First-principles data

transition state in the aqueous cleavage of the Al-N bond of [Al(OH)3-NH2]⁻ (a cluster model of AlN in an alkali) by water, 3 further explicit waters, in pure water, hydrolysis; at this point: Al-N breaks
functional: ωB97M-V/SMD//B3LYP-D4
Al-N Wiberg bond order (bond to the leaving group): 0.15
intrinsic atomic orbital charge on the central Al: 1.46 e
intrinsic atomic orbital charge on the leaving N: -0.83 e

second transition state in the aqueous cleavage of the Al-N bond of Al(OH)2(H2O)-NHAl(OH)2(H2O) (a cluster model of AlN) by H2O2 (keeping its O-O bond), 3 further explicit waters, etchant at 1 mol/L, a path on which the metal first binds the new group; at this point: 2 H transfers
functional: ωB97M-V/SMD//B3LYP-D4
Al-N Wiberg bond order (bond to the leaving group): 0.43
intrinsic atomic orbital charge on the central Al: 1.46 e
intrinsic atomic orbital charge on the leaving N: -1.05 e

second intermediate in the aqueous cleavage of the Al-N bond of Al(OH)2(H2O)-NHAl(OH)2(H2O) (a cluster model of AlN) by two HF, 3 further explicit waters, etchant at 1 mol/L, its parts already together, a path on which the metal first binds the new group; at this point: with the bond whole and a new group other than water on the metal
functional: ωB97M-V/SMD//B3LYP-D4
Al-N Wiberg bond order (bond to the leaving group): 0.39
intrinsic atomic orbital charge on the central Al: 1.49 e
intrinsic atomic orbital charge on the leaving N: -1.05 e

reaction intermediate for cleavage of the Al–N bond in Al(OH)2(H2O)-NHAl(OH)2(H2O) (AlN cluster model) by H2SO4 in aqueous solution, 3 further explicit waters, etchant at 1 mol/L, its parts already together, a path on which the metal first binds the new group; at this point: with the bond whole and a new group other than water on the metal
functional: ωB97M-V/SMD//B3LYP-D4
Al-N Wiberg bond order (bond to the leaving group): 0.43
intrinsic atomic orbital charge on the central Al: 1.44 e
intrinsic atomic orbital charge on the leaving N: -1.05 e